Computed values

We ran LDA on a neutral hafnium-on-titanium antisite defect (Hf_Ti) (site 1 of 2) in ordered Hf0.25Ti0.75Si2 [C222] (24-atom cell) and found that its near-Fermi-level density of states (DOS, window half-width ≈ 0.4 eV) is 0.329 states/eV per atom. We ran rev-vdW-DF2 on chlorine at the sulfur position (Cl_S) (site 2 of 3) in WTaS3Se [P3m1] (1 in 12) and found that its near-Fermi-level density of states (DOS, window half-width ≈ 0.4 eV) is 0.351 states/eV per atom. When manganese at the ruthenium position (Mn_Ru) in SnCoRu2 [Fm-3m] (1 in 16) is calculated with PBE, the near-Fermi-level density of states (DOS, window half-width ≈ 0.4 eV) is 1.329 states/eV per atom, the spin polarization ratio near the Fermi energy is -34.98 % and the largest local magnetic moment (spin contribution) is 3.201 μ_B. We ran LDA on Ca6SiGeN2 [Fm-3m] and found that its near-Fermi-level density of states (DOS, window half-width ≈ 0.4 eV) is 0.694 states/eV per atom, its Hill shear modulus is 44.53 GPa, its Young's modulus E in the Hill approximation is 109.4 GPa, its Γ-point frequency of the computational cell's topmost phonon branch is 433.0 cm^-1, its energy relative to the composition-weighted average of Ca3GeN and Ca3SiN in their Pm-3m forms is 0.026 meV per atom and its polycrystalline Poisson's ratio ν (Hill average) is 0.229. We ran PBEsol on Sb substituting for Ge in Ca2SnGe2 [P4/mbm] (12.5% Sb) and found that its near-Fermi-level density of states (DOS, window half-width ≈ 0.4 eV) is 0.357 states/eV per atom. We ran vdW-DF-C09 on TaZrBa2O6 [Cmmm] and found that its near-Fermi-level density of states (DOS, window half-width ≈ 0.4 eV) is 0.189 states/eV per atom. We ran GFN1-xTB (tight binding) on a neutral tungsten interstitial (W_i) in WNbS4 [P-6m2] (24-atom cell) and found that its near-Fermi-level density of states (DOS, window half-width ≈ 0.4 eV) is 0.423 states/eV per atom. We ran PBEsol on a neutral mercury vacancy defect (Vac_Hg) in CsCl-type HgLi [Pm-3m] (32-atom cell) and found that its near-Fermi-level density of states (DOS, window half-width ≈ 0.4 eV) is 0.314 states/eV per atom.